Calculations on polar orthorhombic HfO2 with Ce substituting for 6.25% of the cations (epitaxially strained to the (001) plane of the polar phase at -3% biaxial strain, in its own lowest-energy orientation, single Hf30Ce2O64 SQS) with DFT-LDA (remark: not checked against measurements) yield a ΔE vs. polar Pca21 film of -64.1 meV per formula unit.

With DFT (PBEsol), we obtain for polar orthorhombic ZrO2 with Ge substituting for 6.25% of the cations (epitaxially strained to the (001) plane of the polar phase at 0% biaxial strain, in its own lowest-energy orientation, single Zr30Ge2O64 SQS) (remark: not checked against measurements) a ΔE vs. polar Pca21 film of 0.0 meV per formula unit.

With r2SCAN+rVV10, we obtain for calcium-doped ZrO2 in the polar Pca2_1 phase, Ca on 3.12% of cation sites with compensating V_O on 1.56% of O sites (epitaxially strained to the (111) plane of the polar phase at -1% biaxial strain, in its own lowest-energy orientation, single Zr31CaO63 SQS) (remark: not checked against measurements) a ΔE vs. polar Pca21 film of 0.0 meV per formula unit.

With DFT-LDA, we obtain for Hf0.5Zr0.5O2 in the tetragonal P42/nmc phase with 6.25% germanium substitution on the cation sublattice (epitaxially strained to the (001) plane of the polar phase at -1% biaxial strain, in its own lowest-energy orientation, single Hf15Zr15Ge2O64 SQS) (remark: the same calculation in r2SCAN+rVV10 missed its lab check) a ΔE vs. polar Pca21 film of -2.0 meV per formula unit.